LAK on r2SCAN geometries gives a Zn atom (bonded to 4 O; 2.32 Å from the defect) at interstitial H (charge -1; as a hydroxyl; nearest metals Zn at 2.3 Å, Zn at 2.6 Å, Zn at 2.6 Å, In at 2.7 Å and Zn at 2.9 Å) in amorphous InGaZnO4 quenched at 3 K/ps (remark: such values missed their lab check; a learned potential made the glass; metals trap two of the electrons, and in HSE06 such forms are almost never as stable as charge +1; includes a lasting rearrangement of the glass) a zinc-67 quadrupolar coupling C_Q of 11.2 MHz.